Compound & Symmetry & Case & Theory & Remark & Result & experiment \\
\hline
N2 adsorbed on TiN(111) with a full monolayer of NH at the next N lattice sites & - & coverage 1.08 × 10¹⁴ cm⁻², molecular state & r2SCAN+rVV10 & not checked against measurements; an idealized termination & adsorption energy, defined as E(adsorbate/surface) − E(surface) − E(free adsorbate) -0.12 eV & - \\
beta-Mo8O23 & - & - & optB88-vdW//rev-vdW-DF2 & not checked against measurements & ΔH_f -2.16 eV atom⁻¹ & formation enthalpy -1.9471 eV/atom (298 K) \\
(0001) face of low quartz (α-SiO2), terminated by geminal silanols at 9.7 per nm² & - & C atom (bonded to 3 H and Al; one of 3 alike) of intact adsorbed AlMe3, surface coverage 0.70 nm⁻² & PBEsol ΔSCF on r2SCAN+rVV10 geometries & its lab check passed, but had no case like this & carbon 1s ionisation energy referred to the adsorbate-free surface's vacuum level after calibration against a single measured line 288.35 eV & - \\
SiBr3_ads → SiBr2_ads + Br_ads on silicon-terminated Mo3Si(110) & - & - & rev-vdW-DF2 & not checked against measurements & energy change of the surface reaction, each species adsorbed on its own 0.01 eV & - \\
the gas-phase dissociative ionization e⁻ + HfEtCl → HfCl + C2H5⁺ + 2 e⁻ & - & - & ωB97M-V//ωB97X-D3(BJ) & not checked against measurements; the spin-orbit correction may lower a closed shell slightly too much & 0 K thermochemical limit for the reaction 10.90 eV & - \\
bare (110) face of tungsten & - & reaction C6H13S* → C6H12 + SH* at a full inhibitor layer of hexanethiol (bound by HexSH → C6H13S* + ½ H2; 6.1 per nm²), 1.48 nm² supercell & rev-vdW-DF2//r2SCAN+rVV10 & r2SCAN+rVV10 missed its lab check on layers' densities and losses; the product isn't quite the equation's; the reference surface relaxed to a lower form & ΔE_rxn to the adsorbed products 1.51 eV & - \\
4H-silicon carbide & P63mc, hexagonal & oxygen–phosphorus defect pair (O_{i}–P_{C}), 4H polytype, charge -1, Cs symmetry, local vibrational mode: the only one found about its light atoms, mainly a stretch of Si-O & PBEsol at r2SCAN's lattice & the structure may be metastable in r2SCAN & harmonic wavenumber 988 1/cm & - \\
gaseous Pt(PF3) & - & name: (trifluorophosphine)platinum & binary-encounter-Bethe (BEB) theory on Hartree-Fock orbitals with an ωB97M-V threshold & not checked against measurements; its ionization threshold is unsure; Hartree-Fock's electronic state may differ from DFT's & electron-impact total ionization cross section (TICS) at 10 eV 0.169 Å²; electron-impact total ionization cross section (TICS) at 12 eV 0.783 Å²; electron-impact total ionization cross section (TICS) at 15 eV 2.04 Å²; electron-impact total ionization cross section (TICS) at 20 eV 3.91 Å²; electron-impact total ionization cross section (TICS) at 30 eV 7.21 Å²; electron-impact total ionization cross section (TICS) at 50 eV 10.3 Å² & - \\
hydroxylated monoclinic ZrO2(001) surface with a bridging OH density of 7.5 nm⁻² & - & reaction O-H* + ZrCp(NMe2)3 → O-Zr(C5H5)(NMe2)2* + HNMe2 (first ligand exchange), 1.07 nm² surface cell & rev-vdW-DF2//r2SCAN+rVV10 & r2SCAN+rVV10 missed its lab check on barriers; includes a rearrangement after desorption & overall energy barrier including desorption (largest rise from any state to a later one) 0.10 eV & - \\
Br-for-S substitution in a freestanding monolayer of GaS & - & - & HSE06 & such values missed their lab check & donor level (+/0) above E_v 2.20 eV; donor level (+/0) below E_c 1.03 eV; position of the +1/0 defect transition level relative to E_vac -4.57 eV; acceptor level (0/-) above E_v 2.40 eV; acceptor level (0/-) below E_c 0.84 eV; position of the 0/-1 defect transition level relative to E_vac -4.37 eV & - \\
SF6 adsorbed on bare Ta(110) & - & coverage 0.81 per nm², intact & rev-vdW-DF2 & the same calculation in r2SCAN+rVV10 missed its lab check; at best metastable, as a reacted form is lower in r2SCAN+rVV10 & adsorption energy, defined as E(adsorbate/surface) − E(surface) − E(free adsorbate) -0.19 eV & - \\
adsorbate-free Co (0001) facet & - & Ge atom (in GeH; bonded to H, and to 3 Co of the surface) of reacted GeH4 (split into GeH (on Co) and 3 × H (on Co)), surface coverage 1.19 nm⁻² & RPBE ΔSCF on r2SCAN+rVV10 geometries & its lab check passed, but had no case like this; a 3p hole stands in for the 3d one; other products may be lower & binding energy E_b of the germanium 3d5/2 level with respect to the Fermi energy after calibration to one experimental line 29.03 eV & - \\
dissociation of CO(OH)2 into C(OH)2 and O in the gas phase & - & parent molecule: carbonic acid & ωB97M-V//ωB97X-D3(BJ) & not checked against measurements & energy required to break the bond at T = 0 K 6.67 eV & - \\
lone Mo adatom on Mo(110) capped with one pseudomorphic Ta monolayer & - & - & PBEsol & not checked against measurements; the added element's arrangement is assumed & ΔE_hop, easy direction 0.499 eV & - \\
C2H6 adsorbed on the Al-terminated (110) surface of γ-TiAl & - & - & rev-vdW-DF2 & this method missed its lab check on binding energies & harmonic Gibbs free energy of adsorption at 10 Pa and 200 °C 0.75 eV; harmonic Gibbs free energy of adsorption at 10 Pa and 300 °C 0.93 eV; harmonic Gibbs free energy of adsorption at 10 Pa and 400 °C 1.11 eV & - \\
5-layer stack of WSe2 in AbA CaC AbA BaB AbA stacking & - & site order: bottom to top, uppercase = anion & rev-vdW-DF2 with spin-orbit coupling & not checked against measurements & E_VBM(Γ) − E_vac (top side) -5.047 eV; wavefunction weight on layer 1 from the bottom at the valence band edge E_v 4 %; wavefunction weight on layer 2 from the bottom at the valence band edge E_v 18 %; wavefunction weight on layer 3 from the bottom at the valence band edge E_v 38 %; wavefunction weight on layer 4 from the bottom at the valence band edge E_v 32 %; wavefunction weight on layer 5 from the bottom at the valence band edge E_v 7 % & - \\